Computed values

We ran GGA-PBEsol on LaAl2 in Fd-3m (lattice fixed to that of CaAl2) and found that its lowest optical phonon at the zone centre (negative if imaginary) is 111.8 cm⁻¹.
We ran SevenNet-0 (machine-learned potential) on MgCd2ZnS4 in R3m and found that its lowest optical phonon at the zone centre (negative if imaginary) is 37.94 cm⁻¹.
We ran GGA-PBEsol on TiSiO4 in F-43m (under an applied pressure of 2 GPa) and found that its volume is 20.3 Å³ per atom.
When AuScSeTe in P3m1 (under an applied pressure of 2 GPa) is calculated with MACE-MPA-0 (machine-learned potential), the volume is 28.3 Å³ per atom.
When ordered Zr0.5Ti0.5N in Cmmm ((010)-plane biaxial strain: +1%) is calculated with r²SCAN, the density of states within about 0.4 eV of the Fermi level is 0.392 states/eV per atom, the energy relative to the unstrained cell is 3.307 meV/atom and the mean in-plane stress, positive in tension is 5.105 GPa.
We ran HSE06@PBE on Rb2TeO3 in C2/m and found that its computed smallest direct gap is 4.987 eV.
We ran DFT-LDA on C54 TiGe2 in Fddd ([001]–[010] shear strain: +4.5%) and found that its density of states within about 0.2 eV of the Fermi level is 0.359 states/eV per atom.
When TaSi3C2Ge2 in P3m1 is calculated with r2SCAN+rVV10, the density of states within about 0.2 eV of the Fermi level is 0.196 states/eV per atom.